First-principles data

α-cristobalite SiO2(101) with 4.9 single silanols per nm², band of the Mo-O stretch of O bonded to Mo and Si (mixed with the Si-O stretch of O bonded to Mo and Si; one mode per cell) at the reacting site after the step O-MoCl4* + AlMe3 → O-MoMeCl3* + AlMe2Cl (earlier: MoCl5 binds at O-H and loses Cl as HCl), 1.6 nm² cell
functional: rev-vdW-DF2
remark: not checked against measurements; the product may have lower forms
infrared band strength per cell for out-of-plane polarisation: 380 km/mol

aminated monoclinic HfO2(001), with 3.8 bridging NH2 and 3.8 bridging OH per nm², band of the O-H stretch of hydrogen-bonded OH bonded to three Hf (one mode per cell) at the reacting site after the step N-H* + HfCl4 → N-HfCl3* + HCl, 1.1 nm² cell
functional: DFT-PBEsol
remark: not checked against measurements; the product may have lower forms
infrared band strength per cell for out-of-plane polarisation: 2.8 km/mol